- a-GaZnO (Ga:Zn = 1:2), O atom (neighbours Ga at 1.84 Å (which has 4 O), Zn at 1.92 Å (3 O), Zn at 1.93 Å (4 O); 2.74 Å from the defect) at an O vacancy with one H 2.1 Å away (charge 0; as H on metal; the missing O was bonded to 1 Ga and 3 Zn; the metals nearest to the vacant site are Ga at 1.7 Å, Zn at 2.1 Å, Zn at 2.4 Å, Zn at 2.4 Å and Zn at 3.3 Å): DFT (r2SCAN) (remark: not checked against measurements; a learned potential made the glass; it may ionize in a larger cell; this form is never the stable one in HSE06) isotropic ¹⁷O hyperfine constant a_iso -115 MHz, principal ¹⁷O hyperfine coupling constant of smallest magnitude -106 MHz, principal value of A(¹⁷O) with the second-largest magnitude -106 MHz, ¹⁷O hyperfine principal value (largest in magnitude) -132 MHz
- amorphous In-Ga-Zn-O (In:Ga:Zn = 1:1:2), O atom (bonded to 2 Ga and 1 Zn at 1.85 to 2.06 Å), defect-free, quenched sample 7: DFT (r2SCAN) (remark: such values missed their lab check; a learned potential made the glass) ¹⁷O quadrupole coupling constant (C_Q) 4.39 MHz, η (EFG) 0.72
- Si(111), with one OH on each top Si atom, reaction O-H* + Ti(NMe2)4 → O-Ti(NMe2)3* + HNMe2 (first ligand exchange), 1.15 nm² cell: RPBE//r2SCAN+rVV10 (remark: r2SCAN+rVV10 missed its lab check on barriers; the saddle may be that of another motion) Ea from an intermediate 0.25 eV, ΔE‡ relative to separated reactants 0.74 eV, reverse activation energy (largest rise from a minimum to a saddle point) 0.11 eV, largest energy rise from any state to any later state along the reaction coordinate, including product desorption 0.74 eV
- interfacial P in the Mo(110)/N-TaN(0001) coincidence interface (N-terminated TaN, WC structure type), one solute atom per 1.05 nm², matched at 15:14 surface cells, rotated by 0.4°, TaN strained by 1.4% and -0.7%: RPBE (remark: the same calculation in r2SCAN missed its lab check; an idealized interface, with no sites tried inside the TaN; the fracture surfaces are metastable) ΔW_sep per solute atom (Rice-Wang), solute on the Mo fracture surface, negative for embrittlement -1.82 eV
- reaction SiH2Cl2* → SiH2Cl* + Cl* on Si-terminated TaSi2(10-12) precovered with 9.2 Cl per nm², 1.53 nm² cell: harmonic transition-state theory on rev-vdW-DF2 (remark: this method missed its lab check on clean surfaces' barriers; the surface itself rearranges; the layer rearranges into a lower form than its reference; it may split as it lands; the layer has a lower arrangement that the search missed; counts from the reactant's rearranged layer; the top may be too high, as its layer is in a higher form than the reactant's; may include a further rebuilding of the surface; the layer is metastable; only an estimate, as no saddle converged) decadic logarithm of the forward rate coefficient in s⁻¹ at 200 °C -18.5, decadic logarithm of the forward rate coefficient in s⁻¹ at 300 °C -13.5, decadic logarithm of the forward rate coefficient in s⁻¹ at 400 °C -10.0
- adatom of vanadium on free-standing monolayer 2H-WS2: r2SCAN+rVV10 + spin-orbit coupling (remark: such values missed their lab check) E(2+/+) - E_VBM -0.60 eV, E_CBM - E(2+/+) 2.32 eV, CTL (+2/+1) w.r.t. vacuum -6.33 eV, E(+/0) - E_VBM 0.75 eV, E_CBM - E(+/0) 0.96 eV, CTL (+1/0) w.r.t. vacuum -4.97 eV
- a-InZnO (In:Zn = 5:1), O atom (neighbours Zn at 2.08 Å (which has 4 O), In at 2.09 Å (5 O), In at 2.17 Å (5 O), In at 2.37 Å (6 O)), defect-free, quenched sample 1, 1 eV broadening, energy scale calibrated to ZnO's measured peak: LAK with a full core hole on r2SCAN geometries (remark: not checked against measurements; a learned potential made the glass) O K-edge σ_abs at peak 1 of 3 1.21 Mb, peak absorption cross section at the oxygen K edge (2nd peak out of 3) 0.83 Mb, O K-edge absorption cross section at the 3rd of 3 peaks 0.36 Mb
- a-GaZnO (Ga:Zn = 2:1), O atom (bonded to 2 Ga and 1 Zn; 2.37 Å from the defect) at interstitial H (charge -1; as a hydroxyl; nearest metals Ga at 2.4 Å, Ga at 2.5 Å, Ga at 2.6 Å, Ga at 2.8 Å and Zn at 3.0 Å): HSE06 on r2SCAN geometries (remark: such values missed their lab check; a learned potential made the glass; metals trap two of the electrons; includes a lasting rearrangement of the glass) ¹⁷O quadrupole coupling constant (C_Q) 6.48 MHz
- V_O near the SiO2/Si0.75Ge0.25(110) interface, Si0.75Ge0.25 strained to Si, 0.3 Å into the amorphous SiO2 from interface 1, at a site bonded to 2 Si, Fermi level at the VBM of Si0.75Ge0.25, against O2 molecules: hybrid DFT (HSE06) (remark: one site in one model; not checked against measurements) formation energy (q = 0) 4.42 eV
- ordered Hf0.5Zr0.5O2 in P21, no. 4, substitutional Pt impurity at the Zr site (Pt_{Zr}), an ordered alloy: DD-RSH-CAM (remark: a charge may not be stable) 300 K emission peak width (FWHM) for capture of a VBM hole by the -1 charge state 0.80 eV
- amorphous LaAlO3 with one added Ga atom, charge +3, Fermi level at mid-gap, mean over cells' lowest sites: HSE06 on r2SCAN geometries (remark: not checked against measurements; a learned potential made the glass; the glass settled further in some cells) dissolution energy with respect to a free Ga atom -3.13 eV
- Si-Si back-bond oxidation of corner Si(OH)-Si on an H-saturated Si10 cluster mimicking a (111) silicon face, by H2O2 and HF in water, 3 further explicit waters, etchant at 1 mol/L, its parts already together, multistep oxidation: ωB97M-V/SMD//B3LYP-D4 (remark: this method missed its lab check; the change with temperature is unreliable) ΔG‡ at 80 °C (maximum rise in G from the reactants or any prior minimum) 112.8 kJ mol⁻¹, log10 k (Eyring, per bond, k in s⁻¹, 80 °C, 1 M preassociated etchant) -3.8
- aluminum nitride (AlN), C-vacancy pair (C_{N}–V_{Al}), net spin 0 μB at charge +2 and 1 μB at charge +1: hybrid DFT (HSE06) (remark: it has rearranged away from the named sites; the same atoms are lower as another defect; one charge is never the lowest (negative U); an unsure charge correction; such energies were too low in their lab check) vertical photoluminescence energy for electron capture at charge +2 1.68 eV, vertical absorption energy for exciting an electron from the defect at charge +1 to the conduction band 3.98 eV, classical (Franck-Condon) emission energy for radiative hole capture at charge +1 1.61 eV, vertical valence-band-to-defect transition energy, initial charge +2 3.91 eV
- a-InGaO (In:Ga = 1:5), O atom (bonded to 2 In and 1 Ga; 3.34 Å from the defect) at an O vacancy holding one H (charge +1; as H on metal; the missing O was bonded to 1 In and 2 Ga; nearest metals Ga at 1.9 Å, Ga at 2.1 Å, In at 2.2 Å, Ga at 3.6 Å and Ga at 3.6 Å): DFT (r2SCAN) (remark: such values missed their lab check; a learned potential made the glass) ¹⁷O quadrupole coupling constant (C_Q) 6.25 MHz, η (EFG) 0.35
- reaction Ir(C2H4)2(Cp)* → Ir(C2H4)(Cp)* + C2H4* on Ir(211) precovered with 5.5 H per nm², 1.82 nm² cell: rev-vdW-DF2 (remark: this method missed its lab check on clean surfaces' barriers; the clean surface was searched harder than the layer; the clean surface's value is doubtful) change in apparent activation energy relative to the clean surface, both measured from the gas phase 1.90 eV
- MoN in Pnma, Ca on Mo's site, rich limits set by the pure elements or spontaneous vacancies, ignoring other compounds: optB86b-vdW on r2SCAN geometries (remark: not checked against measurements; the perfect host can distort, which makes this less sure) solution energy of Ca under Mo-rich conditions, relative to bulk Ca -0.24 eV, solution energy of Ca under N-rich conditions, relative to bulk Ca -1.31 eV
- N on O's site near the interface of amorphous HfO2 on amorphous InGaZn4O7, 1.7 Å into the amorphous HfO2 from interface 2, at a site bonded to 3 Hf: DFT (r2SCAN) (remark: one site in one model; a metastable level in HSE06; includes a wider rearrangement of the stack; not converged with the cell's size; its depth differs with its charge; the same calculation in HSE06 missed its lab check) (+3/+2) charge transition level above the a-InGaZn4O7 VBM 0.97 eV, (+2/+1) charge transition level above the a-InGaZn4O7 VBM 0.86 eV
- c-indium oxide, Mg-Si pair (Mg_{In}–Si_{In}), charge +1, spin 1/2, on the In site with 6 O at a mean 2.18 Å and the In site with 6 O at a mean 2.19 Å, about C1 symmetry, nucleus: In with 6 O at 2.13 to 2.23 Å, 4.76 Å from the atom with the most spin: PBEsol on HSE06 geometries (remark: a lower, rearranged state exists; the isotropic part lacks core polarization) ¹¹⁵In isotropic hyperfine constant -29.3 MHz, axial hyperfine parameter b for indium-115 (with A∥ = a + 2b) 2.38 MHz
- RhSi in Pnma, interstitial C, another low site, C next to 3 Si and 2 Rh, 1.43 Å from the nearest ideal Rh site: DFT (r2SCAN) smallest ħω of the three localized C modes in a rigid host lattice 61 meV, ħω_2 of C in the frozen host (ω1 ≤ ω2 ≤ ω3) 87 meV, vibrational quantum hν of C in a rigid host (stiffest of three modes) 96 meV
- bare Cu2O(111), etch step CH2F2(g) → CH2F (on 1 Cu) + F (on 1 Cu), with the surface's Cu-Cu and Cu-Cu formed (CH2F2 breaking its C-F bond), 1.24 nm² cell: rev-vdW-DF2//r2SCAN+rVV10 (remark: not checked against measurements; the surface is metastable, as it has a lower form) E_ads = E(surface + reactant) − E(surface) − E(reactant) -0.30 eV, reaction energy from separated reactants to product 0.14 eV
- tantalum solute at the Σ9 (114)[1-10] coincidence-site-lattice symmetric tilt boundary in bcc tungsten, substituting for W 2.1 Å from the boundary plane, one solute atom per 0.85 nm²: DFT (r2SCAN) (remark: this method missed its lab check) segregation energy relative to a substitutional site in bulk W (negative = favorable segregation) 0.13 eV
- ordered Ga0.875Al0.125As in F-43m, no. 216, substitutional C impurity at the Al site (C_{Al}), an ordered alloy: DFT (r2SCAN) nearest-neighbour C–As distance, charge state +1 2.11 Å, displacement of C from the lattice site in charge state +1 0.01 Å, nearest-neighbour C–As distance, charge state 0 2.13 Å, displacement of C from the lattice site in charge state 0 0.01 Å, nearest-neighbour C–As distance, charge state -1 1.99 Å, displacement of C from the lattice site in charge state -1 1.08 Å
- LaAlO3 (amorphous), reaction Al-O + CH3OH → Al-OCH3 + H-O of one molecule with one Al-O bond, at one 1.81 Å bond picked as typical, with the attacked Al bonded to 4 O, and the leaving O to 2 Al and 2 La at angles of 94°, 97° and 158° to the bond, with the molecule beside it, before it reacts: r2SCAN+rVV10 (remark: a learned potential made the glass; other bonds change too) net Bader charge of the aluminum atom under attack 2.46 e, QTAIM charge of the leaving O atom -1.61 e, atoms-in-molecules (AIM) net charge of the molecule's oxygen -1.25 e, transferred-H Bader charge 0.62 e
- rearranged form of bare β-Ga2O3(010), then modified (O replaced by 2 Cl: 0.7 per nm²), recoil ejection of GaCl from the surface, kick along the outward normal to the group GaCl as a whole with ligands that it shared with its neighbours, which has 3 Ga-O and 1 Cl-Ga bonds to the surface and whose Ga lies 0.93 Å below the highest atom, 1.37 nm² cell at 0 K, one trajectory after a recoil of 10.31 eV: r2SCAN molecular dynamics emission angle θ with respect to the surface normal as the GaClO comes clear 55 degrees, in-plane translational energy of GaClO on leaving the surface 1.25 eV, rotation-vibration kinetic energy of the GaClO fragment as it breaks free of the surface 0.42 eV, kinetic energy of the substrate when the GaClO group clears the surface 1.38 eV, Δr_max of the slab atoms as the ejected GaClO comes clear 0.63 Å